Formula; Symmetry; System; Theory; Remark; Result
TaNbAsP; Imm2; -3.6% biaxial strain in the (010) plane, other dimensions held; SevenNet-0 (machine-learned potential); -; "strain energy per atom 48.77 meV per atom; mean biaxial stress (tension positive) -13.56 GPa"
LiInSeTe; #24; biaxial ε_∥ = -0.75%, (001) plane; HSE06@PBE; -; calculated minimum vertical band gap 2.064 eV
ordered CuIn0.5Al0.5Te2; #82; +2.4% axial strain in the [110] direction; LDA; doubtful: it includes the strain energy of another functional's geometry; strain energy per atom 5.372 meV per atom
Sc2FeAl3; #166; -; PBE; -; calculated bandgap 0.00 eV
Co2PBr; P-6m2; -0.5% biaxial strain in the (0001) plane; r2SCAN; doubtful; electronic density of states near the Fermi level (within about 0.2 eV) 0.332 states/eV per atom
ZrPd4AuZn2; #166; 10 GPa; PBE; -; electronic density of states near the Fermi level (within about 0.2 eV) 0.547 states/eV per atom
BeY3PS4; #215; biaxial ε_∥ = -1.5%, (001) plane; PBE; -; "crystallographic density D_x 3.613 g/cm^3; mean NN distance 2.370 angstrom; shortest bond length from S to its first coordination sphere 2.049 angstrom; longest S bond length in the first coordination shell 2.049 angstrom; strain perpendicular to the (001) plane 1.750 %"
Mg2Zn2Se3Te; Cm; -; PET-MAD-S 1.6 (machine-learned potential); without LO-TO splitting; ω_max(Γ) 305 cm⁻¹